Ga2Al2P3As in C2, neutral Al vacancy, 32-atom cell, from the pure elements by r2SCAN-L (remark: doubtful: it includes the strain energy of another functional's geometry) -> defect formation energy 4.73 eV
Sc3RuGa2Al3 in P-62m by DFT-HSE06 -> density of states within about 0.4 eV of the Fermi level 0.412 states/eV per atom, shear modulus (Hill average) 73.20 GPa, Young's modulus (Hill average) 178.2 GPa, elastic constant C11 187.2 GPa, elastic constant C12 54.69 GPa, elastic constant C13 68.02 GPa
lanthanum copper gallium germanide (La2Cu3GaGe4) in No. 115, substitutional lead on the germanium site (site 1 of 3), substituted fraction x = 1/16 by DFT-PBEsol -> substitution energy 1.12 eV
Co2Pt2Ni3 in R-3m, Fe substituting for Ni (next to 6 Co and 6 Ni), 8.33% Fe by DFT-r2SCAN (remark: doubtful: the cell, or its vacuum, may be too small for this result) -> mean distance from the doped site to its 12 nearest neighbours 2.548 Å
lithium cadmium indium selenide (LiCdInSe3) in No. 1 by DFT-PBEsol -> shear modulus (Hill average) 13.54 GPa, Young's modulus (Hill average) 36.23 GPa, Poisson's ratio (Hill average) 0.337, longitudinal speed of sound in a polycrystal 3.349 km/s, transverse speed of sound in a polycrystal 1.659 km/s, elastic Debye temperature 185.9 K
Sr3SiO5 in No. 130, substitutional iridium on the strontium site (6-fold site), substituted fraction x = 1/12 by DFT-r2SCAN -> net spin moment of the cell 1 μB
ZnS2C2O6F6 in No. 148 by r2SCAN+rVV10 -> theoretical band gap 6.71 eV
MgZn7SSe7 in No. 8, substitutional copper on the zinc site (site 5 of 5), doped with 14.3% copper by B1WC -> theoretical widest gap near the Fermi level 1.816 eV, theoretical gap between filled and empty levels 0.000 eV